Calculated properties

| compound | symmetry | theory | result |
|---|---|---|---|
| Sc4Pd4SnPb | #128 | MACE-MPA-0 (machine-learned potential) | G_H 34.86 GPa; polycrystalline Young's modulus (Hill) 92.01 GPa; ω_max(Γ) of the simulation cell 211.9 cm-1; ΔE vs. P4/m order -1.848 meV/atom; ν_VRH 0.320; longitudinal wave speed c_L in a polycrystal 4.088 km s⁻¹ |
| ordered Bi2S0.5Se0.5Te2 | #8 | PET-MAD-S 1.6+D3(BJ) (machine-learned potential) | G_H 16.58 GPa; polycrystalline Young's modulus (Hill) 42.52 GPa; ν_VRH 0.282 |
| InCoGaF6 | C2 | PET-OMat-S (machine-learned potential) | G_H 13.64 GPa; polycrystalline Young's modulus (Hill) 36.48 GPa; ν_VRH 0.338; longitudinal wave speed c_L in a polycrystal 3.748 km s⁻¹; transverse wave speed c_T in a polycrystalline solid 1.856 km s⁻¹; Debye temperature (elastic) 242.8 K |
| Ru3Pt2PdNi6 | #25 | SevenNet-l3i5 (machine-learned potential) | G_H 70.90 GPa; polycrystalline Young's modulus (Hill) 192.1 GPa; ν_VRH 0.355; longitudinal wave speed c_L in a polycrystal 5.059 km s⁻¹; transverse wave speed c_T in a polycrystalline solid 2.398 km s⁻¹; Debye temperature (elastic) 342.2 K |
| K2TlInSb2 | #8 | PBEsol | G_H 6.72 GPa; polycrystalline Young's modulus (Hill) 18.13 GPa; ν_VRH 0.348; longitudinal wave speed c_L in a polycrystal 2.425 km s⁻¹; transverse wave speed c_T in a polycrystalline solid 1.172 km s⁻¹; Debye temperature (elastic) 118.5 K |
| V6RuPd | Pm-3 | MACE-MPA-0 (machine-learned potential) | G_H 74.09 GPa; polycrystalline Young's modulus (Hill) 196.2 GPa; C11 303.2 GPa; C12 127.5 GPa; C44 66.13 GPa; ν_VRH 0.324 |